DFT results

## BSb, freestanding sheet
LAK results
electron affinity χ: 4.11 eV

## GeBiSbSe4, freestanding sheet
HSE06@PBE results
electron affinity χ: 4.62 eV

## WS2, freestanding sheet, uniaxially strained in-plane by +3.2%, normal to a shortest lattice vector, remaining dimensions unchanged
PBE results
electron affinity χ: 4.14 eV

## Sn2SeS3, sheet, +0.75% biaxial strain in its plane
r²SCAN results
electron affinity χ: 5.36 eV

## ordered Mg0.5Zn0.5Cl2, freestanding sheet
PBEsol results
electron affinity χ: 3.23 eV

## InSe, freestanding sheet
PBEsol results
electron affinity χ: 4.39 eV

## Ga2SeS, sheet
LDA results
remark: doubtful
electron affinity χ: 4.00 eV

## ordered Ge0.25Sn0.75O, freestanding sheet
rVV10 results
electron affinity χ: 2.90 eV